## BaZrO3 (BZO) (I4/mcm, no. 140), -1% [001] uniaxial strain
GGA-PBEsol results
remark: doubtful
shortest bond length from Ba to its first coordination sphere: 2.869 angstrom
maximum distance from Ba to its first-shell neighbors: 3.030 angstrom

## S4 Sn1 V1, ultrathin sheet, -1% equibiaxial in-plane strain
GGA-PBEsol results
net magnetization: 0.1 μ_B/atom

## Sn3N4 (tin(IV) nitride) (P6_3/m, no. 176), P = 20 GPa
r²SCAN results
theoretical electronic band gap: 1.2 eV
experimental value: Sn3N4 (γ, spinel, Fd-3m) at ambient pressure: band gap 1.6 eV (direct, approximate)

## Bi1 Mg3 (Pm-3m, no. 221), constrained to the Mg3Sb lattice
PET-OMAD-S (machine-learned potential) results
B_0: 55 GPa

## C2 K3 O12 V3 (P31m, no. 157)
PBE+U results
E_f: -2.2 eV/atom

## ZrPtS4 (P2/m), -1% biaxial strain in the (100) plane
PBE+D3(BJ) results
atomic volume: 19 A^3/atom

## Al2 In1 P3 (P3m1, no. 156)
GGA-PBE results
orientationally averaged effective hole mass (harmonic average): 0.297 m_0

## IrPtSi2 (Pmn21), -0.5% uniaxial strain along [100]
GGA-PBE results
atomic volume: 15 A^3/atom